Simulation summary

| Crystal | Space group | System | Functional | Calculated energy band gap [eV] |
|---|---|---|---|---|
| In2Ga3P4Sb | #8 | +2.4% uniaxial strain along [010] | DFT-HSE06 | 1.49 |